1. Zn₂Co₅Mn in I4/mmm, tetragonal: DFT (PBEsol) polycrystalline transverse sound velocity 2.860 km s⁻¹, ΘD (elastic) 427.7 K
2. GaRh₄Ir₂Mo in P4/mmm, tetragonal: DFT (PBEsol) polycrystalline transverse sound velocity 3.217 km s⁻¹, ΘD (elastic) 444.7 K
3. VTiS₂ in P-31m, trigonal: PET-OMat-S (machine-learned potential) polycrystalline transverse sound velocity 4.647 km s⁻¹, ΘD (elastic) 631.3 K
4. MnAg6Pt2 in Immm: PET-OMat-S (machine-learned potential) polycrystalline transverse sound velocity 1.744 km s⁻¹, ΘD (elastic) 227.8 K
5. MgCa₂S₃ in Immm, orthorhombic: DFT (PBEsol) polycrystalline transverse sound velocity 4.001 km s⁻¹, ΘD (elastic) 480.1 K
6. InCdGaZr₅ in Ima2, orthorhombic: PET-OMat-S (machine-learned potential) polycrystalline transverse sound velocity 1.856 km s⁻¹, ΘD (elastic) 223.4 K
7. Pd₃Rh₃ScY₅ in Imm2, orthorhombic: r2SCAN meta-GGA polycrystalline transverse sound velocity 2.154 km s⁻¹, ΘD (elastic) 265.3 K
8. Hg₂Mg₂Te₃Se in Pm, monoclinic: r2SCAN meta-GGA polycrystalline transverse sound velocity 1.579 km s⁻¹, ΘD (elastic) 165.2 K
9. AgPtPdIrO₆ in R3, rhombohedral: DFT (PBEsol) polycrystalline transverse sound velocity 1.622 km s⁻¹, ΘD (elastic) 242.6 K
10. Cu2In2Se3S in C2: PET-OMat-S (machine-learned potential) polycrystalline transverse sound velocity 2.017 km s⁻¹, ΘD (elastic) 232.1 K
11. InAlPt₂Pd₄ in I4/mmm, tetragonal: SevenNet-0 (machine-learned potential) polycrystalline transverse sound velocity 1.919 km s⁻¹, ΘD (elastic) 256.9 K
12. Ga₂Ir₄Ca₄SiGe in I4mm, tetragonal: MACE-MPA-0 (machine-learned potential) polycrystalline transverse sound velocity 2.177 km s⁻¹, ΘD (elastic) 261.9 K